Ge13Si (R3, rhombohedral), Va_Ge^0 center (site 5 of 5), Si-rich environment, 42 atoms per supercell by DFT-PBEsol (remark: doubtful) => E_form 2.43 eV